Computed values

With DFT-r2SCAN, we obtain for GdIr<sub>4</sub>B<sub>4</sub> (P4<sub>2</sub>/n) a C16 of 36.5 GPa.
With r2SCAN+rVV10, we obtain for Rb<sub>2</sub>KGdCl<sub>6</sub> (Fm-3m) a magnetization of 0.24 T.
Calculations on Ba<sub>5</sub>Bi<sub>5</sub>Sb<sub>2</sub> (C2/m) with r2SCAN+rVV10 yield a plasma frequency ω<sub>p</sub> of 1.50 eV, a square root of the mean-square Fermi velocity of 3.56 ×10⁵ m/s, a ρ<sub>0</sub> × λ of 85.0 ×10⁻¹⁶ Ω m², a lowest Drude plasma frequency of 0.62 eV, a highest plasma frequency ω<sub>p</sub> in any direction of 1.89 eV and a ρ × λ (best axis) of 55.5 ×10⁻¹⁶ Ω m².
Calculations on TaBe<sub>3</sub> (R-3m) with DFT-r2SCAN yield a partial DOS of Ta 5d states at E<sub>F</sub> per eV and Ta atom of 0.59.
With DFT-r2SCAN, we obtain for ScRuIrSi<sub>2</sub> (I-4m2) a ⟨q<sub>Bader</sub>⟩(Sc) of 1.69 e, a ⟨q<sub>Bader</sub>⟩(Ru) of -1.10 e, a ⟨q<sub>Bader</sub>⟩(Ir) of -2.01 e and a ⟨q<sub>Bader</sub>⟩(Si) of 0.71 e.
With r2SCAN+rVV10, we obtain for KSr<sub>2</sub>ScCl<sub>8</sub> (P2/m) a calculated direct gap E<sub>g</sub>^dir of 4.15 eV.
Calculations on Tutton salt Tl<sub>2</sub>Mg(SeO<sub>4</sub>)<sub>2</sub>·6H<sub>2</sub>O with DFT-r2SCAN yield a number of electrons in occupied 6s states per Tl atom of 2.0, an occupied Tl 6s band center relative to the valence band maximum of -2.22 eV, a number of electrons in occupied 6p states per Tl atom of 0.4, an occupied Tl 6p band center relative to the valence band maximum of -2.29 eV, a number of electrons in occupied 1s states per H atom of 0.4 and an occupied H 1s band center relative to the valence band maximum of -6.82 eV.
Calculations on Zr<sub>6</sub>Zn<sub>23</sub>Si (Fm-3m) with DFT-r2SCAN yield an EFG V<sub>zz</sub> (Zr) of 2.01 ×10²¹ V/m², an EFG asymmetry parameter η at the Zr site of 0.00, a modulus of the zirconium nuclear quadrupole coupling e²Qq/h of 8.55 MHz, a highest zero-field quadrupole resonance frequency of the Zr nuclei of 2.57 MHz and an EFG V<sub>zz</sub> (Si) of 0.00 ×10²¹ V/m².